We ran PET-OMat-S (machine-learned potential) on a tetragonal ordered Sr3In0.5Al0.5(100) slab (I4/mmm) (d_slab = 8.6 Å) and found that its surface energy is 0.34 J/m².
We ran PET-MAD-S 1.6 (machine-learned potential) on the (010) surface of Y6PtZn5 (Cmmm) (22.3 Å film) and found that its surface energy is 1.17 J/m².
We ran DFT (r2SCAN) on a monoclinic SrH2PbO2Br2(010) slab (Cm) (d_slab = 8.1 Å) and found that its surface energy is 0.43 J/m².
When a trigonal YAgSe2(11-20) slab (P-3m1) (d_slab = 4.0 Å) is calculated with DFT (LDA) (remark: doubtful: it includes the strain energy of another functional's geometry), the surface energy is 0.51 J/m².
When the (11-20) surface of CdHg2Zn2S5 (R3m) (6.0 Å film) is calculated with r2SCAN+SOC (remark: doubtful: it includes the strain energy of another functional's geometry), the surface energy is 0.36 J/m².
When a trigonal Al2BPAs2(11-20) slab (P3m1) (d_slab = 3.7 Å) is calculated with vdW-DF (remark: doubtful: it includes the strain energy of another functional's geometry), the surface energy is 0.40 J/m².
We ran hybrid DFT (HSE06) on a tetragonal Y3ScAg2(110) slab (P4/mmm) (d_slab = 7.5 Å) (remark: doubtful: it includes the strain energy of another functional's geometry) and found that its surface energy is 1.03 J/m².
We ran mBEEF on the (001) surface of SrHN (Cmcm) (16.3 Å film) and found that its surface energy is 0.32 J/m².
When a tetragonal UCuBi2(100) slab (P4/nmm) (d_slab = 4.5 Å) is calculated with HISS (remark: not the ground state; doubtful: it includes the strain energy of another functional's geometry), the surface energy is 0.35 J/m².
We ran MACE-MPA-0 (machine-learned potential) on a cubic Co8N(111) slab (Fm-3m) (d_slab = 12.3 Å) and found that its surface energy is 2.38 J/m².
We ran DFT (r2SCAN) on the (10-10) surface of Mo3Co3Al2 (R32) (10.0 Å film) and found that its surface energy is 2.37 J/m².
When an orthorhombic InCu3O2(110) slab (Cmce) (d_slab = 11.4 Å) is calculated with DFT-PBEsol, the surface energy is 0.57 J/m².
We ran MACE-MPA-0 (machine-learned potential) on a rhombohedral Ba2PI(11-20) slab (R-3m) (d_slab = 11.7 Å) and found that its surface energy is 0.50 J/m².
When an orthorhombic Hf2InB2(110) slab (Cmmm) (d_slab = 6.1 Å) is calculated with MS0 (remark: doubtful: it includes the strain energy of another functional's geometry), the surface energy is 2.34 J/m².
When the (110) surface of HfAs (Cmcm) (10.0 Å film) is calculated with r2SCAN+SOC (remark: doubtful: it includes the strain energy of another functional's geometry), the surface energy is 1.60 J/m².
We ran DFT-PBEsol on the (0001) surface of MnAu3 (P63/mmc) (4.7 Å film) (remark: not the ground state) and found that its surface energy is 1.01 J/m².